First-principles data

At the HSE06 (partly with r2SCAN force constants) + T-matrix and Boltzmann transport level, Ti on Al's site in wurtzite AlN in P63mc (neutral, 1 unpaired electron, 1e20 defects/cm³) (remark: the same calculation in r2SCAN missed its lab check; leaves out scattering by the defect's spin or reorientation) shows a lattice thermal conductivity at 300 K (perpendicular to c) of 162 W/(m K).